Calculated properties

r²SCAN predicts that a C atom occupying a N lattice site next to a Si atom occupying a B lattice site (CN–SiB) in h-BN (experimental lattice constants, q = 0) has a B Bader charge (mean of 2 atoms, 1.9 Å from defect centre) of 2.13 e, a N Bader charge (mean of 2 atoms, 2.2 Å from defect centre) of -2.27 e, a N Bader charge (mean of 2 atoms, 2.6 Å from defect centre) of -2.22 e, a B Bader charge (mean of 2 atoms, 2.7 Å from defect centre) of 2.22 e, a N Bader charge (mean of 2 atoms, 3.1 Å from defect centre) of -2.22 e and a B Bader charge (mean of 2 atoms, 3.3 Å from defect centre) of 2.23 e.

r²SCAN gives a single interstitial B atom in a-TaC (largest-void insertion with ionic relaxation, mean of the per-site values) (remark: a learned potential made the glass) a B Bader charge at the local minimum of 0.77 e, a volume enclosed by the zero-flux surfaces around B at its equilibrium site of 6.0 Å^3, a magnetic moment on B at its relaxed site of 0 μB and a minimum interatomic distance to B at its resting site of 1.56 Å.